{"formula": "La2Ni3IrSn4", "sg": "P-4m2", "case": "neutral La vacancy, 30-atom cell", "xc": "BEEF-vdW", "density of states within about 0.4 eV of the Fermi level [states/eV per atom]": 0.684}
{"formula": "monoclinic Li₂MgRuO₄", "sg": "P2/m", "case": "neutral Li on the Ru site, 32-atom simulation cell", "xc": "DFT-PBEsol", "remark": "doubtful: the cell isn't fully relaxed", "density of states within about 0.4 eV of the Fermi level [states/eV per atom]": 0.213, "spin polarisation near the Fermi level [%]": 26.01, "net spin moment of the cell [μB]": 8.732, "largest spin moment on one atom [μB]": 1.542}
{"formula": "tetragonal La₃YGa₄", "sg": "P4/mmm", "case": "neutral interstitial C atom, 32-atom simulation cell", "xc": "DFT-PBEsol", "density of states within about 0.4 eV of the Fermi level [states/eV per atom]": 0.627}
{"formula": "trigonal Nb₂Co₈NiAl", "sg": "P3m1", "case": "substitutional Au impurity at the Co site (site 4 of 4), substituted fraction x = 1/24", "xc": "DFT-r2SCAN", "density of states within about 0.4 eV of the Fermi level [states/eV per atom]": 0.939, "spin polarisation near the Fermi level [%]": -42.06, "net spin moment of the cell [μB]": 40.41, "largest spin moment on one atom [μB]": 1.925}
{"formula": "rhombohedral Ti₈SiC₃", "sg": "R3̄m", "case": "substitutional Hf impurity at the Ti site (3-fold site), substituted fraction x = 1/16", "xc": "DFT-HSE06", "density of states within about 0.4 eV of the Fermi level [states/eV per atom]": 0.420}
{"formula": "hexagonal HfTaPd₆", "sg": "P6₃/mmc", "xc": "HISS", "density of states within about 0.4 eV of the Fermi level [states/eV per atom]": 0.211}
{"formula": "hexagonal Nb₂SSe₃", "sg": "P6̄m2", "case": "neutral vacancy on the Nb sublattice (site 3 of 3), 36-atom simulation cell", "xc": "vdW-DF-C09", "remark": "doubtful: the cells may differ in a second way, such as a distortion that only some of them made, so their differences needn't come from the stated change", "density of states within about 0.4 eV of the Fermi level [states/eV per atom]": 0.740}
{"formula": "D022 TaAl₃", "case": "substitutional Ag impurity at the Al site (site 1 of 2), substituted fraction x = 1/27", "xc": "DFT-HSE06", "density of states within about 0.4 eV of the Fermi level [states/eV per atom]": 0.191}